Calculated properties

AFQMC on the volume (against r²SCAN) predicts that α-beryllium hydride in Ibam has a correction by AFQMC to the volume of -0.8 %.

AFQMC on the volume (against r²SCAN) gives GaGeO₃ in P-31m a correction by AFQMC to the volume of -0.1 %.

AFQMC on the volume (against r²SCAN) gives BiThPaO₆ in Imm2 a correction by AFQMC to the volume of -0.3 %.